First-principles data

## β-ZrF<sub>4</sub>(100) with one extra ZrF<sub>4</sub> unit, reaction Zr* + 4 F* + 3 Ga(NMe2)3(g) → ZrF(NMe2)3(g) + 3 GaF(NMe2)2(g) at the added Zr atom (originally bonded to 6 F), 1.54 nm² cell
r2SCAN+rVV10 results
remark: this method missed its lab check on which materials etch
energy change of the overall reaction per etched atom: 3.38 eV

## CHCHCCCHCHCCH* → CHCCHCHCC* + C<sub>2</sub>H<sub>2</sub>* on Rh(100)
rev-vdW-DF2 results
remark: this method missed its lab check
forward activation barrier from the adsorbed reactant: 1.02 eV

## pristine In<sub>0.5</sub>Ga<sub>0.5</sub>As(110), etch step *In + *AsH2 + HF(g) → *In-F + AsH3(g) (HF turning AsH2 into AsH3, with its F going to In; once the site has reacted with 2 HF), 1.46 nm² cell
r2SCAN+rVV10 results
remark: the alloy is an ordered stand-in
vibrational zero-point correction to ΔE<sub>ads</sub> of the unreacted molecule: 0.05 eV
ZPE contribution to the overall reaction energy (reactants and products both separated): -0.04 eV

## AlF3, recoiling F atom, α-AlF3 structure, bonded to 2 Al, 176-atom cell at 0 K, kicked about 3° off [-1010], 78° from pointing at a bonded neighbour, on a line that passes 0.2 Å from the F atom 3.4 Å ahead, one trajectory after a recoil of 20.6 eV
r2SCAN molecular dynamics results
E<sub>kin</sub> of the PKA at 3.11 fs: 19.82 eV
E<sub>kin</sub> of the PKA at 4.67 fs: 19.01 eV
E<sub>kin</sub> of the PKA at 6.25 fs: 17.98 eV
E<sub>kin</sub> of the PKA at 9.51 fs: 15.49 eV
E<sub>kin</sub> of the PKA at 13.91 fs: 11.04 eV
E<sub>kin</sub> of the PKA at 20.28 fs: 1.69 eV

## hydroxylated monoclinic HfO<sub>2</sub>(-111) surface (2.3 terminal OH/nm², 2.3 bridging OH/nm²), O atom (in C4H13N2OZr; bonded to H and Zr) of the adsorbed product of the step O-Zr(NMe2)3* + H2O → O-Zr(NMe2)2(OH)* + HNMe2 (earlier: Zr(NMe2)4 binds at O-H and loses NMe2 as HNMe2), coverage 0.76 per nm²
HSE06 ΔSCF on r2SCAN+rVV10 geometries results
remark: its lab check passed, but had no case like this; the product may have lower forms
O 1s BE (vs. E<sub>vac</sub> of the adsorbate-free surface, one-point calibration to experiment): 536.61 eV
O 1s core-level shift with respect to the substrate line: 1.42 eV

## bare WC(0001), ending in W, ordered monolayer of the amine C12H27N (R-NH2 → RNH2*, R = dodecyl), 4.55 molecules per nm², 1 per cell
rev-vdW-DF2 results
remark: this kind of calculation missed its lab check; such tilts were far too large
off-normal tilt of the molecular chains: 37 °

## TaN in P-62m, Zn migration by the interstitial mechanism
r2SCAN results
remark: not checked against measurements
migration barrier E<sub>m</sub> (∥ [001]): 2.73 eV
migration barrier in all three dimensions: 2.92 eV
true interstitial energy above the ground-state configuration on a host lattice site: 1.30 eV
activation energy for migration as a true interstitial, with no stop on a host atom's site: 1.43 eV

## La substituting for Al, with H added, near the a-Al<sub>2</sub>O<sub>3</sub>/a-InGaZnO<sub>4</sub> interface, 1.1 Å into the amorphous Al2O3 from interface 1
HSE06 results
remark: one site in one model; includes a wider rearrangement of the stack; not checked against measurements
binding energy of H relative to interstitial H at 5.2 Å into the amorphous Al<sub>2</sub>O<sub>3</sub>, positive for bound, E<sub>F</sub> at the a-InGaZnO<sub>4</sub> VBM: 0.51 eV
E<sub>b</sub> (positive if bound) vs. interstitial H 5.2 Å into amorphous Al<sub>2</sub>O<sub>3</sub>, E<sub>F</sub> at mid-gap of amorphous InGaZnO<sub>4</sub>: 0.51 eV
energy to release H to an interstitial site 5.2 Å into amorphous Al<sub>2</sub>O<sub>3</sub>, Fermi level at the CBM of amorphous InGaZnO<sub>4</sub>: 0.51 eV